We ran HSE06 on r²SCAN geometries on a Zn atom (bonded to 4 O; 3.07 Å from the defect) at an O vacancy with one H 2.6 Å away (charge -1; as H on metal; the missing O was bonded to 3 In and 1 Zn; the metals nearest to the vacant site are Ga at 1.7 Å, In at 1.7 Å, In at 2.5 Å, In at 2.9 Å and Zn at 3.2 Å) in amorphous In-Ga-Zn-O (In:Ga:Zn = 4:1:1) (remark: such values missed their lab check; a learned potential made the glass; metals trap two of the electrons, and in HSE06 such forms are almost never as stable as charge +1) and found that its ⁶⁷Zn quadrupolar coupling constant C_Q is -14.1 MHz.